Calculated properties

Calculations on ScIn3C3 [P63/mmc] with HSE12s yield a calculated E$_g$ of 1.2 eV.
Calculations on Zr$_4$TaC$_5$ [I4/m] with HSEsol+SOC yield a calculated E$_g$ of 0.0 eV.